Within SCAN, Mn3Al3SiGe2 (Fmm2) (remark: doubtful: it includes the strain energy of another functional's geometry) is found to have a ΔE_mix vs. I4mm MnAlSi and I4mm MnAlGe of 7.018 meV/atom.